MgCd₂Cl₆ [C2/m] was studied in r2SCAN+rVV10 shifted to the HSE06 gap, where its zero-frequency electronic refractive index equals 1.80, its electronic contribution to the dielectric constant equals 3.24, its 589 nm refractive index equals 1.83, its long-wavelength refractive-index anisotropy equals 0.042, its birefringence Δn at 589 nm equals 0.045 and its Abbe value equals 41.
Fr₂AgInCl₆ [Fm-3m] was studied in r2SCAN+rVV10, where its calculated min. direct gap equals 1.55 eV, its calculated band gap with SOC equals 1.53 eV and its calculated minimum direct band gap with spin-orbit coupling equals 1.53 eV.
Within DFT (r2SCAN), Mg₃RhIr₂Ga₃ [P-62m] is found to have a σ_abs/V for a small spherical nanoparticle in water at λ = 400–700 nm of 18 μm²/μm³ and a σ_abs/V for a small spherical nanoparticle in water at λ = 700–1350 nm of 4.5 μm²/μm³.
RbYF₄ [Cmcm] was studied in DFT (r2SCAN), where its electronic band gap at the r2SCAN level without SOC equals 7.03 eV.
Y6PtSb2 [P-62m] was studied in r2SCAN+rVV10, where its elastic shear modulus equals 38.6 GPa, its tensile modulus equals 97.9 GPa, its Poisson's ratio σ equals 0.27, its density equals 6.58 g cm⁻³, its bulk modulus equals 70.3 GPa and its universal anisotropy equals 0.23.
Zr₅Ga₂Si₂ [Cmce] was studied in DFT (r2SCAN), where its Zr 4d electron count per atom (filled states) equals 3.1, its DOS-weighted average of E − E_F over occupied Zr 4d states equals -1.83 eV, its Ga 4s electron count per atom (filled states) equals 1.2, its DOS-weighted average of E − E_F over occupied Ga 4s states equals -6.38 eV, its Ga 4p electron count per atom (filled states) equals 2.4 and its DOS-weighted average of E − E_F over occupied Ga 4p states equals -1.89 eV.
2H-TaSe2 [P63/mmc] was studied in r2SCAN+rVV10 shifted to the HSE06 gap, where its zero-frequency electronic refractive index equals 4.57, its electronic contribution to the dielectric constant equals 20.9, its 589 nm refractive index equals 2.89, its long-wavelength refractive-index anisotropy equals 1.917, its birefringence Δn at 589 nm equals 0.416 and its direct absorption edge (α = 1 μm⁻¹) equals 0.57 eV.
C6H8Cl4N4Pt [C2/c] was studied in r2SCAN+rVV10, where its E_coh with spin-orbit coupling equals 4.41 eV/atom.